DFT results

At the PET-OMat-S (machine-learned potential) level, orthorhombic ordered Nb0.5Ta0.5Mo in Cmmm shows a bulk modulus of 215 GPa.